Calculated properties

crystal, case, method, remark, oxygen-17 quadrupolar coupling C_Q [MHz]
amorphous InGaZnO4 of low density (4.75 g/cm³), "O atom (bonded to 1 In and 2 Ga; 3.24 Å from the defect) at an O vacancy (charge 0; the missing O was bonded to 1 In and 1 Ga; nearest metals In at 1.6 Å, Ga at 1.6 Å, In at 3.2 Å, Zn at 3.6 Å and Ga at 3.8 Å)", HSE06 on r²SCAN geometries, such values missed their lab check; a learned potential made the glass, 5.55